[r²SCAN] ZnSn₂F₆ [No. 14]: valence-band separation E_v1 − E_v2 = 0.00 eV
[r²SCAN] lead zinc vanadate hydroxide [No. 62]: valence-band separation E_v1 − E_v2 = 0.06 eV
[r²SCAN] CsMgAsO4 [R-3]: valence-band separation E_v1 − E_v2 = 0.00 eV
[r2SCAN+rVV10] C₁₃H₁₄N₂O₆S [No. 2]: valence-band separation E_v1 − E_v2 = 0.04 eV
[r²SCAN] rubidium calcium niobate [No. 123]: valence-band separation E_v1 − E_v2 = 0.00 eV
[r2SCAN+rVV10] Ag₃Br₂Cl [No. 156]: valence-band separation E_v1 − E_v2 = 0.00 eV
[r²SCAN] Na2SnO3 [C2/c]: valence-band separation E_v1 − E_v2 = 0.00 eV
[r²SCAN] Cs4PtS [P4/mmm]: valence-band separation E_v1 − E_v2 = 0.00 eV
[r²SCAN] KAgO [No. 139]: valence-band separation E_v1 − E_v2 = 0.13 eV
[r2SCAN+rVV10] In2PoSe2 [I41md]: valence-band separation E_v1 − E_v2 = 0.00 eV
[r²SCAN] Ca₃Th₂HfP₆ [No. 12]: valence-band separation E_v1 − E_v2 = 0.00 eV
[r2SCAN+rVV10] NdPdBi [No. 216]: valence-band separation E_v1 − E_v2 = 0.00 eV
[r2SCAN+rVV10] CsHg₃Br₇ [No. 12]: valence-band separation E_v1 − E_v2 = 0.04 eV
[r²SCAN] Fr₃PdH₅ [No. 127]: valence-band separation E_v1 − E_v2 = 0.87 eV
[r2SCAN+rVV10] NaZnInCl₄ [No. 11]: valence-band separation E_v1 − E_v2 = 0.00 eV
[r²SCAN] titanyl fluoride [No. 123]: valence-band separation E_v1 − E_v2 = 0.00 eV